First-principles data

At the r2SCAN+rVV10 level, the Pd(111)/BeO(112̄0) interface (remark: this method failed a lab check: a work of adhesion's change between two substrates) shows a work of separation of 0.94 J/m², a work of adhesion (at most twice the metal's surface energy) of 0.94 J/m² and a contact angle of 120 degrees. At the r2SCAN+rVV10 with HSE06 band edges level, Mo(111) [Im3̄m] on a Se(101̄0) [P3₁21] substrate (remark: this method failed a lab check: a barrier's change between two metals on one substrate) shows an electron barrier of 1.21 eV and a hole barrier of 0.37 eV. According to r2SCAN+rVV10, Pd₄S(100) [P4̄2₁c] on an AlGaAs₂(112) [P4̄m2] [zincblende (110)] substrate has a shortest distance across of 2.38 Å and an interface dipole of 0.31 eV. According to r2SCAN+rVV10, P63/mmc InSe(0001) on F-43m BeSe(110) has a work of separation of 0.22 J/m², a shortest distance across of 3.65 Å and an interface dipole of 0.01 eV. According to r2SCAN+rVV10 with HSE06 band edges, the HfS₂/WS₂ vdW heterojunction has an electron barrier from the lower sheet into the upper of -1.057 eV. According to r2SCAN+rVV10, the In(101)/PbF₂(111) interface (remark: this method failed a lab check: a work of adhesion's change between two substrates) has a work of separation of 0.42 J/m², a work of adhesion (at most twice the metal's surface energy) of 0.42 J/m² and a contact angle of 100 degrees. According to r2SCAN+rVV10 with HSE06 band edges, Li₂Te(111) [Fm3̄m] covered by Si₃Ge(110) [P4̄m2] [diamond structure (100)] has a valence offset (film less substrate) of 1.31 eV and a conduction offset (film less substrate) of -0.79 eV. According to r2SCAN+rVV10, 1L-WSe₂ on a Pt(111) electrode has a unrelaxed work of separation of 0.931 J/m², a spacing of 2.628 Å, a work function of the contact of 5.859 eV and a change of vacuum level on adding the sheet of -1.197 eV. At the r2SCAN with HSE06 band edges level, Ni₂Ga₃/CdZnTe₂(001) (remark: this method failed its lab check) shows an electron barrier of 0.64 eV and a hole barrier of 0.84 eV. According to r2SCAN with HSE06 band edges, Sb on H-terminated diamond(111) (remark: this method failed its lab check) has an electron barrier of 4.82 eV and a hole barrier of 0.48 eV. At the r²SCAN level, Bi/Ga₂AsP(001) shows an interface energy of 0.72 J/m². At the r2SCAN+rVV10 level, NbTe₄(100) [P4/mcc] on a Ga₂O₃(100) [C2/m] substrate shows a shortest distance across of 3.09 Å and an interface dipole of -0.39 eV.